First-principles data

| formula | space group | case | functional | remark | D(E) averaged from about 0.4 eV below to about 0.4 eV above E_F [states/eV per atom] |
|---|---|---|---|---|---|
| cubic Nb2VMo | F-43m | neutral vanadium-on-Nb antisite defect (next to 4 Mo and 4 Nb), 32-atom supercell | PBEsol | - | 1.205 |
| orthorhombic Ba2F5 | Ibam | S atom occupying a F lattice site (site 2 of 3), 1/20 substitution | r2SCAN+SOC | doubtful: the average over energy may be far from the value at the Fermi level itself, and can even change the other way | 0.118 |
| tetragonal La2Pd4As3Te | P-4m2 | Bi atom occupying an As lattice site (4-fold site), 16.7% Bi substitution | mBEEF | - | 0.439 |
| tetragonal La2Rh3ZnGe4 | P-4m2 | neutral vacancy on the Ge sublattice (site 3 of 3), 30-atom supercell | PBEsol | - | 0.612 |